Calculated properties

1. KInSbH (11-20) in R3m, 6.8 Å slab: PBEsol E_vac − E_CBM 3.4 eV